CaMg2Hf9C3 [P-3m1] was studied in DFT-PBEsol, where its electronic density of states near the Fermi level (within about 0.4 eV) equals 0.681 states/eV per atom. As2 Ba3 Cr2 O5 Sc2 [I4/mmm] was studied in DFT-PBEsol, where its electronic density of states near the Fermi level (within about 0.4 eV) equals 0.287 states/eV per atom and its maximum spin magnetic moment on a single atom equals 2.593 μB.